Simulation summary

According to BEEF-vdW, neutral V(Si) (site 3 of 6) in SnSi6 (C2/m, no. 12) (supercell size: 42 atoms, chemical potential limit: Sn-rich) (remark: doubtful: it includes the strain energy of another functional's geometry) has a formation energy E_f of 1.79 eV.